Computed values

Calculations on stannite Cu<sub>2</sub>HgSiTe<sub>4</sub> with HSE yield a V/N of 28.2 A^3/atom.
With r²SCAN, we obtain for Ti<sub>2</sub>Cu<sub>3</sub> (I4/mmm) (-0.5% (001) biaxial strain) (remark: doubtful) an energy difference ΔE with respect to the unstrained lattice of 0.232 meV atom⁻¹ and a mean in-plane normal stress in the tension-positive convention of -0.710 GPa.
With SG4, we obtain for LaAg<sub>5</sub>Se<sub>4</sub> (C2/m) (+0.8% (100) biaxial strain) a V/N of 23.3 A^3/atom.
Calculations on AuTlI<sub>4</sub> (C2/m) (external pressure of 1 GPa) with HSE yield a computed electronic band gap of 1.02 eV.
With WC, we obtain for Nb<sub>6</sub>FePd (Pm-3) a formation enthalpy of -0.09 eV atom⁻¹.
With r²SCAN, we obtain for ScPd2Sb (Fm-3m) a density of 8.898 g cm⁻³, a mean NN distance of 2.844 Å, a unit-cell edge length a of 6.568 Å and a mean Sc-site bond distance (CN = 8) of 2.844 Å.
Calculations on Pd<sub>3</sub>InSn<sub>2</sub> (P-6m2) (external pressure of 3 GPa) with HSE yield an electronic density of states near the Fermi level (within about 0.2 eV) of 0.295 states/eV per atom.
With N12, we obtain for Mo<sub>2</sub>Ir (Cmcm) (lattice parameters set to Fe<sub>2</sub>Ir values) an electronic density of states near the Fermi level (within about 0.2 eV) of 0.696 states/eV per atom.
Calculations on InBPAs (Pmn2<sub>1</sub>) with GGA-PBEsol yield a Debye temperature from elastic constants of 408.5 K.
With DFT-LDA, we obtain for a two-dimensional (2D) nanosheet of HfSn<sub>2</sub>S<sub>6</sub> (ε<sub>biax</sub> = +4.8% in plane) a conduction band minimum below the vacuum level of 6.09 eV.
With HSE12s, we obtain for SrAgAl (P-62m) a computed electronic band gap of 0.00 eV.
With GGA-PBEsol, we obtain for Fe5Co2Sn (I4/mmm) a bulk modulus B<sub>0</sub> of 182 GPa.
With PET-OMat-S (machine-learned potential), we obtain for CsRbPdGe<sub>2</sub> (P-6m2) a Hill shear modulus of 5.92 GPa, a Hill Young's modulus E<sub>H</sub> of 15.83 GPa and a Poisson's ratio ν<sub>H</sub> in the Hill approximation of 0.337.
Calculations on Fe<sub>6</sub>Si (R-3m) (external pressure of 2.5 GPa) with GGA-PBEsol yield a V/N of 10.6 A^3/atom.
Calculations on Ga<sub>3</sub>B<sub>5</sub>N<sub>5</sub>P<sub>3</sub> (P3m1) (lattice parameters set to Al<sub>3</sub>B<sub>5</sub>N<sub>5</sub>P<sub>3</sub> values) with rev-vdW-DF2 yield a computed electronic band gap of 0.00 eV.
Calculations on WNiP (P-62m) (uniaxial strain ∥ [0001]: -3.6%) with HSE yield a computed electronic band gap of 0.00 eV.
Calculations on tetragonal Cu<sub>3</sub>AsS<sub>4</sub> with DFT-LDA yield an electronic density of states near the Fermi level (within about 0.2 eV) of 0.123 states/eV per atom.
With r2SCAN+D3(BJ), we obtain for WMo2NbSe8 (P3m1) a softest optical mode frequency at q = 0 (negative if unstable) of 16.15 cm-1.
Calculations on Sr2Sc2O5 (P4/mmm) with r²SCAN yield a formation enthalpy of -3.42 eV atom⁻¹.
With DFT-LDA, we obtain for Co<sub>2</sub>Sn (P6<sub>3</sub>/mmc) a computed electronic band gap of 0.00 eV.
Calculations on PuIr<sub>3</sub>B<sub>2</sub> (P6/mmm) with PBEsol+SOC yield an electronic density of states near the Fermi level (within about 0.2 eV) of 0.943 states/eV per atom, a largest local spin magnetic moment μ<sub>spin</sub> of 4.752 Bohr magnetons and a maximum absolute local orbital moment of 2.947 Bohr magnetons.
With HSE, we obtain for NiAg<sub>2</sub>Cu<sub>2</sub>Ir<sub>2</sub> (P1) (Cm-ordered, unlike-pair fraction 82%) an electronic density of states near the Fermi level (within about 0.4 eV) of 0.633 states/eV per atom.
With GGA-PBEsol, we obtain for YOs2Ge2 (I4/mmm) a density of 11.69 g cm⁻³, a mean NN distance of 2.592 Å, a unit-cell edge length a of 4.191 Å, a lattice parameter c of 9.940 Å and a mean Y-site bond distance (CN = 16) of 3.232 Å.
Calculations on perovskite rubidium calcium hydride ((001) plane strained biaxially by +2.4%, remaining dimensions unchanged) with HSE (remark: doubtful) yield a hole eff. mass (directional harmonic avg.) of 4.266 m_e.